DFT results

With PBEsol, we obtain for Ca2Pt3InAl4 in P-4m2 a mean density of states in a window of roughly ±0.4 eV centred on EF of 0.470 states/eV per atom. Calculations on the Fe_Pd defect in Pd2In3 in P-3m1 (1/12 substitution) with HISS (remark: doubtful) yield a mean density of states in a window of roughly ±0.4 eV centred on EF of 0.238 states/eV per atom. With HSE06, we obtain for the NbMn4P2(001) surface in P42/mnm (9.0-Å-thick slab) a mean density of states in a window of roughly ±0.4 eV centred on EF of 0.520 states/eV per atom. Calculations on the Fe_Cu defect in YZrCu4Si4 in P4/mmm (25% Fe-doped) with HSE12s yield a mean density of states in a window of roughly ±0.4 eV centred on EF of 0.251 states/eV per atom, a spin polarization near EF of -24.10 %, a total spin magnetic moment of the cell of 2.066 μB and a largest local spin magnetic moment μ_spin of 2.607 μB. Calculations on CoAl in P213 with LDA yield a mean density of states in a window of roughly ±0.4 eV centred on EF of 0.962 states/eV per atom. Calculations on the La_Ba defect in BaZn5 in Cmcm (1/4 substitution) with PBEsol yield a mean density of states in a window of roughly ±0.4 eV centred on EF of 0.379 states/eV per atom. With PBEsol, we obtain for Co3CuNi4 in P2/m a mean density of states in a window of roughly ±0.4 eV centred on EF of 1.176 states/eV per atom, a spin polarization near EF of -66.99 %, a largest local spin magnetic moment μ_spin of 1.696 μB and an E_mix (ref. Co3Ni5 and Co3Cu5, both P2/m) of 16.39 meV atom⁻¹. With LDA, we obtain for the neutral V_Zr defect in ZrCuGa in F-43m (48-atom supercell) a mean density of states in a window of roughly ±0.4 eV centred on EF of 0.497 states/eV per atom. With PBEsol, we obtain for Mo2Ir3Rh3 in P-6m2 a mean density of states in a window of roughly ±0.4 eV centred on EF of 0.720 states/eV per atom. Calculations on the neutral V_Fe defect (7-fold site) in ScMo2Fe9 in R-3m (36-atom supercell) with PBEsol yield a mean density of states in a window of roughly ±0.4 eV centred on EF of 1.240 states/eV per atom, a spin polarization near EF of 0.54 %, a total spin magnetic moment of the cell of 26.2 μB and a largest local spin magnetic moment μ_spin of 1.837 μB. Calculations on PtPd9Zn2 in P4/mmm with HSEsol yield a mean density of states in a window of roughly ±0.4 eV centred on EF of 0.774 states/eV per atom. Calculations on the neutral V_Zn defect in Ti2Rh9Zn in P4/mmm (48-atom supercell) with r2SCAN yield a mean density of states in a window of roughly ±0.4 eV centred on EF of 0.874 states/eV per atom. With r2SCAN, we obtain for the neutral V_Zn defect in SrPt4ZnSb in P-1 (42-atom supercell) a mean density of states in a window of roughly ±0.4 eV centred on EF of 0.301 states/eV per atom. With r2SCAN, we obtain for the Ir_Pd defect in PdTe2 in P-3m1 (11.1% Ir-doped) a mean density of states in a window of roughly ±0.4 eV centred on EF of 0.442 states/eV per atom. With SCAN+rVV10, we obtain for the Pt_Pd defect in 1T-PdSe2 in P-3m1 (1/9 substitution) a mean density of states in a window of roughly ±0.4 eV centred on EF of 0.336 states/eV per atom. With r2SCAN, we obtain for the Nb_Pd defect in kotulskite (PdTe) (1/16 substitution) a mean density of states in a window of roughly ±0.4 eV centred on EF of 0.569 states/eV per atom. Calculations on SnW2MoS8 in Pmm2 with r2SCAN+D3(BJ)-ATM yield a mean density of states in a window of roughly ±0.4 eV centred on EF of 0.188 states/eV per atom. With HSE06, we obtain for La2Ni4AlP3 in P-4m2 a mean density of states in a window of roughly ±0.4 eV centred on EF of 0.368 states/eV per atom. With PBEsol, we obtain for the neutral Mn_i defect in MnSn4 in Fmmm (30-atom supercell) a mean density of states in a window of roughly ±0.4 eV centred on EF of 0.625 states/eV per atom, a spin polarization near EF of -5.69 %, a total spin magnetic moment of the cell of 2.939 μB and a largest local spin magnetic moment μ_spin of 2.854 μB. Calculations on the Mn_Mo defect in MoAl5 in P6322 (12.5% Mn-doped) with LDA yield a mean density of states in a window of roughly ±0.4 eV centred on EF of 0.224 states/eV per atom. Calculations on Ta3W in P4/mmm with r2SCAN yield a mean density of states in a window of roughly ±0.4 eV centred on EF of 1.038 states/eV per atom, a polycrystalline shear modulus in the Voigt-Reuss-Hill approximation of 74.26 GPa, an E_VRH of 201.0 GPa, a polycrystalline Poisson's ratio ν (Hill average) of 0.353, a longitudinal wave velocity of the polycrystalline aggregate of 4.345 km s⁻¹ and a polycrystalline shear wave velocity of 2.069 km s⁻¹. Calculations on the neutral V_Ba defect (next to 8 Ba) in Ba5Sr4 in I4/mmm (27-atom supercell) with r2SCAN yield a mean density of states in a window of roughly ±0.4 eV centred on EF of 1.525 states/eV per atom. Calculations on the Zn_Au defect (next to 10 Mg) in Mg5Au3 in I4/mcm (8.33% Zn-doped) with PBEsol yield a mean density of states in a window of roughly ±0.4 eV centred on EF of 0.272 states/eV per atom. With MS0, we obtain for Ag substituting for Pt (next to 1 Au, 10 Pt and 1 Sn) in Pt4AuSn in P21/m (1 in 16) a mean density of states in a window of roughly ±0.4 eV centred on EF of 0.503 states/eV per atom.